First-principles data

the reaction RhCl(PF3)2* + B* → Rh(PF3)2* + BCl* on Rh(211) precovered with 11.2 B per nm², 1.78 nm² cell
functional: harmonic transition-state theory on rev-vdW-DF2
remark: this method missed its lab check on clean surfaces' barriers; the surface itself rearranges; a bond is so stretched that an adsorbate may be little more than its pieces; it may split as it lands; may be too fast, as any rise to the separated fragments isn't counted
log10 of the forward rate constant in s⁻¹ at 200 °C, per site at unit coverages: 4.0
log10 of the forward rate constant in s⁻¹ at 300 °C, per site at unit coverages: 5.6
log10 of the forward rate constant in s⁻¹ at 400 °C, per site at unit coverages: 6.7

reaction Ru(C6H6)(chd)* + O* → Ru(chd)* + cyclo[CH(O)CHCHCHCHCH]* on Ru(0001) precovered with 7.5 O per nm², 1.59 nm² cell, chd: 1,3-cyclohexadiene
functional: harmonic transition-state theory on rev-vdW-DF2
remark: this method missed its lab check on clean surfaces' barriers; the path may rise further; only an estimate, as no saddle converged; may be too fast, as any rise to the separated fragments isn't counted
log10 of the forward rate constant in s⁻¹ at 200 °C, per site at unit coverages: 2.2
log10 of the forward rate constant in s⁻¹ at 300 °C, per site at unit coverages: 3.9
log10 of the forward rate constant in s⁻¹ at 400 °C, per site at unit coverages: 5.0